At the DFT-r2SCAN level, NaY2TaO6 (R3) shows a mean Bader charge on sodium atoms of 0.87 e, a mean Bader charge on yttrium atoms of 2.25 e, a mean Bader charge on tantalum atoms of 2.97 e and a mean Bader charge on oxygen atoms of -1.39 e.

At the DFT-r2SCAN level, Ca4Ni2RuC5 (C2/m) shows a mean Bader charge on calcium atoms of 1.45 e, a mean Bader charge on nickel atoms of -0.22 e, a mean Bader charge on ruthenium atoms of -0.42 e and a mean Bader charge on carbon atoms of -0.98 e.

According to DFT-r2SCAN, Zr4PdCu3 (Pmm2) has a mean Bader charge on zirconium atoms of 1.36 e, a mean Bader charge on palladium atoms of -1.64 e and a mean Bader charge on copper atoms of -1.27 e.

At the DFT-r2SCAN level, La3PtSi3 (C2/m) shows a mean Bader charge on lanthanum atoms of 1.38 e, a mean Bader charge on platinum atoms of -1.58 e and a mean Bader charge on silicon atoms of -0.85 e.

At the r2SCAN+rVV10 level, KTl2PaI8 (P2/m) shows a mean Bader charge on potassium atoms of 0.83 e, a mean Bader charge on thallium atoms of 0.59 e, a mean Bader charge on protactinium atoms of 2.14 e and a mean Bader charge on iodine atoms of -0.52 e.

According to DFT-r2SCAN, AgIn2GaSn (P4/nmm) has a mean Bader charge on silver atoms of -0.26 e, a mean Bader charge on indium atoms of 0.18 e, a mean Bader charge on gallium atoms of -0.02 e and a mean Bader charge on tin atoms of -0.08 e.

According to DFT-r2SCAN, ErPtGa (Pnma) has a mean Bader charge on erbium atoms of 1.67 e, a mean Bader charge on platinum atoms of -1.79 e and a mean Bader charge on gallium atoms of 0.12 e.

At the DFT-r2SCAN level, Sc5Rh2 (C2/c) shows a mean Bader charge on scandium atoms of 1.24 e and a mean Bader charge on rhodium atoms of -3.10 e.